Calculated properties

Compound; System; Method; Remark; Energy of formation from Al(s), CH4(g), H2O(g), NH3(g) and H2(g) [eV]
Al(dmap) adsorbed on Al-terminated NiAl(100); dmap: 1-dimethylamino-2-propoxide; r2SCAN+rVV10//rev-vdW-DF2; the same calculation in rev-vdW-DF2 missed its lab check; 2.04